Calculated properties

According to LDA, triclinic Se5S3 [P1] (remark: without LO-TO splitting) has a maximum zone-center phonon frequency (no LO-TO splitting) of 401 cm⁻¹.